First-principles data

With DD-PBE0 on HSE06 geometries, we obtain for a defect pair of B at a substitutional site and Be at a substitutional site in diamond (carbon) (charge 0, spin 1/2, about Cs symmetry, nucleus: C with 4 C at 1.53 to 1.56 Å, 2.43 Å from the atom with the most spin) (remark: probably depends on the cell's size) a ¹³C Fermi contact term a of 10.7 MHz, an anisotropic ¹³C HFC A<sub>aniso</sub> (A∥ = A<sub>iso</sub> + 2A_aniso) of 4.42 MHz and a local spin population from Voronoi analysis of 0.030 electrons.